unsaturated bond on a Si atom bonded to three C atoms, close to the interface of SiO$_2$ on 4H-SiC(1$\bar{1}$00), 0.3 Å into the 4H-SiC from interface 1 | TASK (remark: one site in one model; the same calculation in HSE06 failed its lab check) | +1/0 CTL referenced to the 4H-SiC VBM 1.24 eV | 0/-1 CTL referenced to the 4H-SiC VBM 2.79 eV